Calculated properties

When K2AuBr2Cl2 (space group Fmmm) is calculated with r²SCAN+rVV10, the average QTAIM charge of K is 0.86 e, the average QTAIM charge of Au is 0.52 e, the average QTAIM charge of Br is -0.52 e and the average QTAIM charge of Cl is -0.59 e.

We ran r²SCAN on Sc5As2P2 (space group Cmce, orthorhombic) and found that its average QTAIM charge of Sc is 1.53 e, its average QTAIM charge of As is -1.88 e and its average QTAIM charge of P is -1.93 e.

When Pt3Bi4 (space group C2/m, monoclinic) is calculated with r²SCAN, the average QTAIM charge of Pt is -0.78 e and the average QTAIM charge of Bi is 0.58 e.

We ran r²SCAN+rVV10 on Sr2LaZn2As4 (space group C2/m, monoclinic) and found that its average QTAIM charge of Sr is 1.44 e, its average QTAIM charge of La is 1.57 e, its average QTAIM charge of Zn is 0.42 e and its average QTAIM charge of As is -1.32 e.

We ran r²SCAN on SrZnAs2O7 (space group P21/c, monoclinic) and found that its average QTAIM charge of Sr is 1.71 e, its average QTAIM charge of Zn is 1.40 e, its average QTAIM charge of As is 2.82 e and its average QTAIM charge of O is -1.25 e.

When RbIO4 (space group I41/a, tetragonal) is calculated with r²SCAN, the average QTAIM charge of Rb is 0.91 e, the average QTAIM charge of I is 3.39 e and the average QTAIM charge of O is -1.08 e.

When SrPt2Si2 (space group P4/nmm, tetragonal) is calculated with r²SCAN, the average QTAIM charge of Sr is 1.40 e, the average QTAIM charge of Pt is -1.48 e and the average QTAIM charge of Si is 0.78 e.

When beta-GaBr2 is calculated with r²SCAN+rVV10, the average QTAIM charge of Ga is 1.06 e and the average QTAIM charge of Br is -0.53 e.

We ran r²SCAN+U on MgMnF6 (space group R-3, rhombohedral) and found that its average QTAIM charge of Mg is 1.81 e, its average QTAIM charge of Mn is 2.32 e and its average QTAIM charge of F is -0.69 e.

When CsCu2Mn3Te6 (space group C2/m, monoclinic) is calculated with r²SCAN+rVV10, the average QTAIM charge of Cs is 0.77 e, the average QTAIM charge of Cu is 0.15 e, the average QTAIM charge of Mn is 0.96 e and the average QTAIM charge of Te is -0.66 e.

When Tl9YSe6 (space group I4/m, tetragonal) is calculated with r²SCAN+rVV10, the average QTAIM charge of Tl is 0.46 e, the average QTAIM charge of Y is 1.93 e and the average QTAIM charge of Se is -1.02 e.

When HgC3NH4Cl2 (space group P-1, triclinic) is calculated with r²SCAN+rVV10, the average QTAIM charge of N is -1.30 e, the average QTAIM charge of H is 0.07 e, the average QTAIM charge of Hg is 0.92 e, the average QTAIM charge of C is 0.36 e and the average QTAIM charge of Cl is -0.50 e.